First-principles data

compound; symmetry; case; method; remark; result
titanium mononitride; Fm-3m; A step, running along a close-packed direction and exposing a square microfacet, on N-terminated (111) terraces, unreconstructed, one layer high, from the vicinal (112) surface with terraces 6.9 Å wide, second lowest-energy edge termination in PBEsol at midway chemical potentials, whose least coordinated atom is Ti with 3 neighbours, with 1.3 fewer N atoms per period than the crystal and its terraces would have; DFT (PBEsol); such dipoles came out smaller than the few measured ones; step dipole moment per period (positive if it lowers the work function) 1.810 D
orthorhombic tantalum(V) nitride; -; Br atom occupying a N lattice site (Br_{N}), on the 8f site with 3 Ta neighbours at a mean 2.01 Å; r2SCAN meta-GGA; -; Bader charge of the Br atom (defect charge +2) -0.57 e
SiO2 on Si0.5Ge0.5(001) strained to Si; -; Si dangling bond (backed by two Si and one Ge, a centre of the Pb family) near the interface, 0.9 Å into the Si0.5Ge0.5 from interface 1, total charge +1, reaction: Si-H + H in a bond of the channel → bare Si + H2; HSE06 hybrid DFT; "one path at one site in one model; this method missed its lab check"; "energy of the initial state relative to the neutral dangling bond alone, H2 in the gas and a hole at the valence edge of Si0.5Ge0.5 -0.16 eV; energy of the transition state relative to the neutral dangling bond alone, H2 in the gas and a hole at the valence edge of Si0.5Ge0.5 1.18 eV; energy of the final state relative to the neutral dangling bond alone, H2 in the gas and a hole at the valence edge of Si0.5Ge0.5 0.43 eV"
gas-phase dissociation PbMe4 → PbMe3 + CH3; -; -; r2SCAN-D4//ωB97X-D3(BJ); not checked against measurements; bond dissociation energy at 0 K 2.14 eV
gas-phase dissociative ionization e⁻ + BMe(OH2) → BMe⁺ + H2O + 2 e⁻; -; -; B2GP-PLYP-D3(BJ)//ωB97X-D3(BJ); not checked against measurements; thermochemical threshold energy at 0 K 8.80 eV
CH3C(CH)CH2* + O* -> CH2C(CH)CH2* + OH* on Ru (10-15); -; -; optB88-vdW//rev-vdW-DF2; the same calculation in rev-vdW-DF2 missed its lab check; activation barrier from the separately adsorbed reactants 1.58 eV
gas-phase conversion of MoCl5 to Mo(NH2NH)Cl4 via protonolysis by N2H4 with release of HCl; -; -; PW6B95-D3(BJ)//ωB97X-D3(BJ); the same calculation in ωB97M-V missed its lab check on transition metals' reaction enthalpies; reaction enthalpy at 298 K -54.8 kJ/mol
dissociative electron capture by gaseous TiCl(OH)3 to give Ti(OH)3 + Cl⁻; -; -; CCSD(T)//ωB97X-D3(BJ); "not checked against measurements; some of this molecule's thresholds have a large triples correction"; thermochemical threshold energy at 0 K 0.72 eV
reaction HCl* → Cl* + H* on Al-terminated θ-CuAl2(001) precovered with 5.5 Cl per nm²; -; 1.46 nm² cell; harmonic transition-state theory on optB88-vdW//rev-vdW-DF2; "the same calculation in rev-vdW-DF2 missed its lab check on clean surfaces' barriers; any barrier to entering the layer is left out"; log10 of the reaction probability per collision from the gas (300 °C, if the layer doesn't block it) -2.1
titanium monosilicide; Pnma; C atom occupying a Si lattice site (C_{Si}); PBEsol + defect scattering theory; "not checked against measurements; only the initial slope, as a whole at.% may add far less"; residual resistivity in the dilute limit (averaged over directions) 7.34 μΩ cm per at.%
the reaction CCHCHC(C)C* → CCHCHCC* + C* on Ir(211); -; -; RPBE//rev-vdW-DF2; -; activation barrier from the adsorbed reactant 1.50 eV
MoNiP8; P-31c; r2SCAN structure; HSE06 + Boltzmann transport with a constant mean free path; "not checked against measurements; its Fermi surface is small, so slight doping could change this greatly; this method found a gap on its coarse mesh, which may be false"; "transverse orbital magnetoresistance Δρ/ρ (averaged over three axes, with field times mean free path at 100 T nm) 12 %; transverse orbital magnetoresistance Δρ/ρ (averaged over three axes, with field times mean free path at 1000 T nm) 410 %; longitudinal orbital magnetoresistance Δρ/ρ (averaged over three axes, with field times mean free path at 100 T nm) 7.6 %; longitudinal orbital magnetoresistance Δρ/ρ (averaged over three axes, with field times mean free path at 1000 T nm) 83 %"
α-titanium; -; B interstitial (B_{i}), in the lowest form on its migration path; DFT (PBEsol); this method missed its lab check; "lowest principal value of the elastic dipole (positive if it expands the crystal) 6.1 eV; middle principal value of the elastic dipole (positive if it expands the crystal) 6.1 eV; highest principal value of the elastic dipole (positive if it expands the crystal) 9.5 eV"
one nitrogen atom introduced into the amorphous TiSi structure; -; in one cell, at the highest saddle of the easiest endless path, with nearby atoms Si 1.81, Si 1.89, Ti 2.03, Ti 2.07, Ti 2.24 Å away; r2SCAN meta-GGA; a learned potential made the glass; "Bader charge of N -2.14 e; rough partial volume of N 6.5 Å³; largest displacement of a host atom (one of Si) 0.59 Å"
gas-phase dissociation 1,4-C6H4(NH2)2 → C6H6N (SMILES Nc1cc[c]cc1) + NH2; -; parent molecule: 1,4-diaminobenzene; r2SCAN-D4//ωB97X-D3(BJ); not checked against measurements; bond dissociation energy at 0 K 4.12 eV
a-InGaZnO4; -; O atom (bonded to 2 In and 2 Ga at 1.91 to 2.24 Å), defect-free, quenched sample 2; HSE06 on r2SCAN geometries; "such values missed their lab check; a learned potential made the glass"; quadrupole coupling C_Q of ¹⁷O 2.06 MHz